Calculated properties

Within DFT (PBEsol), the (001) LaCo₄B₄ surface in P4₂/n, #86 (thickness t = 7.5 Å) is found to have a DOS near E_F (about ±0.2 eV) of 0.637 states/eV per atom.